With RPBE, we obtain for homoepitaxial Co cluster of 4 atoms on Co(0001) (lowest-energy geometry found, no chemical reaction with the support) (remark: the same calculation in r2SCAN+rVV10 missed its lab check) a cluster binding energy per atom vs. separated adatoms on the surface (positive = bound) of 0.30 eV, a dissociation energy for loss of one atom as an isolated adatom of 0.50 eV, a formation energy per atom with respect to bulk metal of 0.69 eV, a cluster binding energy per atom with respect to atoms in vacuum (> 0 if bound) of 3.66 eV and an energy required to break up into separate 2- and 2-atom clusters on the surface of 0.89 eV.

Calculations on the V_C–Ti_Si pair in 4H-carborundum (hk pair with h on the C sublattice and k on the Si sublattice, net magnetic moment 0 μB when the charge is 0 and 1 μB when it is -1) with HISS (remark: the spin is unsure; a lower electronic state was found; such barriers missed their lab check, and real ones can be far lower) yield a Marcus barrier height for electron trapping at the defect with charge 0 of 0.50 eV and an E_b (Marcus), hole capture, q = -1 of 1.29 eV.

Calculations on SiI3CH3(a) → CH3(a) + SiI3(a) at the Si-terminated WSi2(112) surface, tetragonal polymorph with rev-vdW-DF2 (remark: not checked against measurements) yield a ΔE of reaction with adsorbates at infinite separation of -1.32 eV.

Calculations on an In atom (neighbours O at 2.05, 2.15, 2.20 and 2.20 Å; H at 1.80 Å; nearest metal In at 3.28 Å; 1.8 Å from the defect) at interstitial H (charge -1; as H on metal; nearest metals In at 1.8 Å, Ga at 2.4 Å, In at 2.6 Å, In at 3.2 Å and Zn at 3.4 Å) in amorphous oxide with a metal composition of In:Ga:Zn = 2:1:1 with HSE06 on r2SCAN geometries (remark: such values missed their lab check, which had only other elements; a learned potential made the glass; usually not the lowest form at this charge; includes a lasting rearrangement of the glass) yield a C_Q (e²qQ/h) of ¹¹⁵In of -244 MHz and an EFG tensor asymmetry of 0.27.

With scalar-relativistic Hartree-Fock, we obtain for an isolated system of one neutral cobalt atom and one neutral iridium atom (for the lowest-energy unrestricted determinant found) (remark: unlike r2SCAN's) a difference between the numbers of majority- and minority-spin electrons at 1.4 Å of 4, a difference between the numbers of majority- and minority-spin electrons at 1.6 Å of 6 and a difference between the numbers of majority- and minority-spin electrons at 1.8 Å of 6.

With r2SCAN+rVV10 on rescaled PBEsol geometries, we obtain for the close-packed step edges (alternating A/B) on the (0001) face of elemental ruthenium in P63/mmc, hexagonal (unreconstructed monatomic steps, vicinal (01-19) surface, terrace width 10.5 Å, averaged over the two alternating steps) (remark: such dipoles came out smaller than the few measured ones) a dipole moment per step-edge period μ_step (positive for a work function decrease) of 0.204 D.

Calculations on RhBr(CO)2 → RhBr(CO) + CO (gas phase) with r2SCAN-D4//ωB97X-D3(BJ) (remark: not checked against measurements) yield an energy required to break the bond at T = 0 K of 2.24 eV.

With ωB97M-V//ωB97X-D3(BJ), we obtain for the fragmentation pathway [AlFCl2]⁺ → AlFCl + [Cl]⁺ (gas phase) (remark: not checked against measurements) a D(0 K) of 6.37 eV.

Calculations on a surface Si atom (bonded to F and 2 N, and to O of the adsorbate; 0.7 Å below the adsorbate-free surface's top heavy atom) beside reacted H2O (split into OH (on Si) and H (on N)) on amorphous Si3N4 with 4.3 F and 4.3 NH per nm² (coverage 0.86 per nm²) with r2SCAN on r2SCAN+rVV10 geometries (remark: one small patch, and a learned potential made the glass; the surface is metastable, as it has a lower form; other products may be lower) yield a ground-state q_Bader(Si) of 3.16 e and a q_Bader(Si) with the core hole (hole charge included) of 3.25 e.

Calculations on the reaction BuPO3H2 → C4H10O3P* + H* (by C-H scission; BuPO3H2 = butylphosphonic acid) on clean molybdenum (110) surface (A = 1.12 nm², P = 10 Pa) with transition-state theory on optB88-vdW//r2SCAN+rVV10 (remark: r2SCAN+rVV10 missed its lab check on sticking probabilities; with estimated vibrations) yield a log10 of the rate constant from the adsorbed state in s⁻¹ at 250 °C of 5.9.

With PBE0-D3(BJ)//ωB97X-D3(BJ), we obtain for the gas-phase dissociative ionization e⁻ + Me2NNH2 → NMe2⁺ + NH2 + 2 e⁻ (parent molecule: 1,1-dimethylhydrazine) (remark: a ground state's spin is unsure; the ion is taken intact, though it has a lower isomer) a thermodynamic threshold energy at 0 K of 11.17 eV.

With rev-vdW-DF2, we obtain for SiCl3N(CH3)2(ads) → N(CH3)2(ads) + SiCl3(ads) on IrSi(011) with Si termination, axes b < a < c (remark: this method missed its lab check; only an estimate, as no saddle converged; further bonds break past the saddle) an E_TS − E_IS, with the adsorbed reactant as initial state of 0.38 eV and an E_TS − E(gas-phase reactant) of -0.69 eV.

With r²SCAN, we obtain for an O atom (bonded to 1 In, 1 Ga and 1 Zn; 3.24 Å from the defect) at an O vacancy holding one H (charge -1; as H on metal; the missing O was bonded to 1 In, 1 Ga and 1 Zn; nearest metals Zn at 1.8 Å, In at 1.8 Å, In at 2.8 Å, In at 2.9 Å and Ga at 3.1 Å) in amorphous oxide with a metal composition of In:Ga:Zn = 4:2:3 (remark: not checked against measurements; a learned potential made the glass; metals trap two of the electrons, and in HSE06 such forms are almost never as stable as charge +1; without the cell's charged background, about 0.2 eV higher per unit of positive charge; with the core hole its sign may differ) an initial-state O 1s core-level binding energy shift relative to the O average in the defect-free film of 0.02 eV and an initial-state ΔBE(O 1s) vs. the same atom without the defect of 0.30 eV.

With rev-vdW-DF2, we obtain for Si-terminated CoSi2(111) slab with adsorbed cyclo[C(CH2CH3)(SiCl)CHCHCHCH] a shortest Si–Co bond length between adsorbate and surface of 2.23 Å, a d_min(Si_ads-Si_surf) of 2.38 Å, a shortest C–Si bond length between adsorbate and surface of 1.99 Å, a longest C-C bond length in the adsorbate of 1.59 Å, an intramolecular C–Si bond length of the adsorbed species of 1.93 Å and an intramolecular Si–Cl bond length of the adsorbed species of 2.10 Å.

With RPBE//r2SCAN+rVV10, we obtain for the reaction OH(surface) + 1/2 Cl2(g) → Cl(surface) + 1/2 O2(g) + 1/2 H2(g) on rearranged OH-bearing amorphous InGaZnO4 slab with 3.4 Cl atoms per nm² in place of OH (1.16 nm² surface cell) (remark: not checked against measurements; a rebuilt layer, which a real surface needn't reach; one patch of a glass that a learned potential made) a ΔE_r averaged over coverage from 0 to this value of 0.81 eV.

With RPBE//r2SCAN+rVV10, we obtain for the etch step (*O)3Si(CH3) + HF(g) + H2O(g) → (*O)2SiF(CH3) + *OH + H2O(g) (HF breaking the Si-O back bond, with H2O as the proton's relay) on amorphous SiO2 surface bearing 4.1 Si-CH3 groups per square nanometer (surface Si with pre-reaction bonds to O of 1.62, 1.64 and 1.67 Å and to C of 1.85 Å, of which the 1.62 Å one breaks, lateral cell area 1.45 nm²) (remark: not checked against measurements; one patch of a glass that a learned potential made; one site of one small amorphous model) an energy change on co-adsorbing the two unreacted molecules (negative means bound) of -0.52 eV and a ΔE_r for the most favorable site identified (isolated reactants → isolated products) of -2.00 eV.

Calculations on the second transition state in the aqueous cleavage of the Si-O bond of Si((CH2)3NH2)(OH)2-OSiH3 (a cluster model of a low-k film or a silane's monolayer) by F⁻ (3 further explicit waters, etchant at 1 mol/L, associative path; at this point: Si-O breaks) with B3LYP-D4/C-PCM yield a Si-O bond distance (bond to the leaving group) of 2.314 Å and a magnitude of the imaginary wavenumber of 168 cm^-1.

With r2SCAN+rVV10, we obtain for a Si dangling bond bonded to two C atoms and one N atom near the interface between nitrided SiO2 and 4H-SiC(11-20) (0.6 Å into the 4H-SiC from interface 1, total charge 0, reaction: Si-H + NH3 → Si-NH2 + H2) (remark: one path at one site in one model; not checked against measurements) an E(initial) w.r.t. isolated passivated site (q = 0) + gas-phase NH3 of 0.45 eV and a product-state energy referenced to the isolated neutral passivated defect and gaseous NH3 of -0.27 eV.

Calculations on an interstitial O atom beneath the Cu(100) surface (energetically most favourable site up to 2.15 Å into the slab, at 1.7 O atoms per square nanometre) with rev-vdW-DF2 yield a signed vertical distance of O above the clean slab's top atoms of -1.65 Å, a distance between O and the closest Cu atom of 1.97 Å and an AIM atomic charge q_O of -1.07 e.

Calculations on the gas-phase dissociative ionization e⁻ + Rh(EtCp)(cod) → Rh(cod) + EtCp⁺ + 2 e⁻ (cod: 1,5-cyclooctadiene) with ωB97M-V//ωB97X-D3(BJ) (remark: not checked against measurements; a ground state's spin is unsure) yield a thermodynamic threshold energy at 0 K of 11.88 eV.

With r2SCAN+rVV10, we obtain for the IrO2/AlN/IrO2 stack in short circuit ((0001)-oriented wurtzite film, O-terminated (101) electrodes) (8 cation planes thick, rutile IrO2 strained to fit the film, single domain, polarized from bottom to top, with one N moved from the film's outermost layer into the electrode at the bottom interface, one per 50 Å², neutral cell) (remark: not checked against measurements; an electrode reconstructed; the vacancy moved or changed its form; the defect is spread over several sites) an E(N moved into electrode) − E(N on its original site) of -1.05 eV, an electrons transferred from defect to bottom-electrode atoms (Bader) of 0.25, a defect-induced change in total Bader electron population of the top electrode's host atoms of -0.03, a Bader charge of the moved N of -0.71 e and a depth of the moved N past the electrode's first metal plane of 1.76 Å.

With HSE06, we obtain for interstitial O in amorphous In-Ga oxide (In:Ga = 1:5) (at a site where it rests at charge 0 as a peroxide ion, with O bonded to Ga at 1.97 Å, Ga at 2.01 Å, and O bonded to Ga at 1.92 Å, Ga at 2.02 Å) (remark: a learned potential made the glass; not checked against measurements, and a related check on crystals missed; the RPA puts such levels lower in energy; one site in one model) a (2−/0) charge transition level below the CBM of 1.28 eV.

With LAK on r2SCAN geometries, we obtain for an O atom (bonded to 1 In and 3 Zn at 1.88 to 2.22 Å) in amorphous InZnO_x (In/Zn = 1/3) (pristine, quenched model 1) (remark: such values missed their lab check; a learned potential made the glass) a ¹⁷O quadrupole coupling constant (C_Q) of 2.71 MHz.

Calculations on the gas-phase dissociative electron attachment e⁻ + TaH3 → TaH2 + H⁻ with r2SCAN-D4//ωB97X-D3(BJ) (remark: not checked against measurements; a ground state's spin is unsure) yield a thermodynamic threshold energy at 0 K of 2.44 eV.

With HSE06, we obtain for Co_i in wurtzite beryllium monoxide in P63mc, hexagonal (remark: a lower state may be missing; a further charge may be stable; this method missed its lab check) a highest stable charge q of 3 e and a lowest stable charge state of -3 e.

With r²SCAN, we obtain for Gd_In in zinc blende indium monophosphide (uncharged) a Gd-P bond length (4 nearest P atoms) of 2.71 Å and a radial force constant k_r between Gd and each of its 4 nearest P neighbours of 6.4 eV/Å².

With rev-vdW-DF2, we obtain for substitutional Sb at a lattice site 0.7 Å below the stepped Ir(211) surface (Sb shifts off the site during geometry optimization) (remark: this method missed its lab check on pure metals; metastable, as the impurity lies lower away from the site) a Sb-on-Ir defect formation energy E_f (chemical potentials: gas-phase SbH3 − 3/2 H2 for Sb, elemental solid for Ir) of -2.64 eV and an E_seg (vs. equivalent site 4.6 Å deep, negative when this site is preferred) of -2.62 eV.

With r2SCAN+rVV10, we obtain for the reaction [C4H9O3P]H* + MoCl5 → [C4H9O3P]MoCl4* + HCl at a full inhibitor layer of butylphosphonic acid (bound by BuPO3H2 → PC4H10O3* + ½ H2; 5.6 per nm²), less one molecule per cell, on bare TiN(100) (1.78 nm² cell) (remark: an unconfirmed saddle) a H–Cl distance between the reacting atoms in the transition state of 1.32 Å, a Mo–O distance between the reacting atoms in the transition state of 2.14 Å, an O–H distance between the reacting atoms in the transition state of 1.83 Å and a Mo–Cl distance between the reacting atoms in the transition state of 3.91 Å.

Calculations on the V_Zr–V_O pair in baddeleyite (zirconium oxide) (charge -1, spin 1/2, on the O site with 3 Zr at a mean 2.09 Å, about C1 symmetry, nucleus: Zr with 7 O at 2.04 to 2.28 Å, 4.55 Å from the atom with the most spin) with HSE06 (remark: this charge is never the stable one; the isotropic part is numerically unsure by about 3 MHz; the isotropic part lacks core polarization) yield an isotropic ⁹¹Zr HFCC of -1.30 MHz.

With RPBE-D3//r2SCAN+rVV10, we obtain for acetic acid adsorbed on chlorinated rutile TiO2(110), with 2.6 terminal Cl and 2.6 bridging Cl per nm² (adsorbed as the whole molecule, 0.87 per square nanometre) (remark: not checked against measurements; depends on the slab's thickness) a binding energy to the surface (negative if bound) of -1.10 eV.

Calculations on the gas-phase reaction WO → W + O with PBE0-D3(BJ) (remark: not checked against measurements; spin-orbit coupling is treated only roughly; a ground state's spin is unsure) yield a BDE_298 of 644.5 kJ mol⁻¹ and a molar reaction entropy Δ_rS_m at 298 K and 1 bar of 116 J/(mol K).

Calculations on the gas-phase reaction SnMe3(OiPr) → SnMe3 + OiPr with a collision-limit estimate on ωB97M(2)//PBE0-D3(BJ) (remark: not checked against measurements) yield a log10 of the upper limit to the high-pressure-limit rate constant (s⁻¹) at 200 °C of -20.3, a log10 of the upper limit to the high-pressure-limit rate constant (s⁻¹) at 300 °C of -13.4 and a log10 of the upper limit to the high-pressure-limit rate constant (s⁻¹) at 400 °C of -8.5.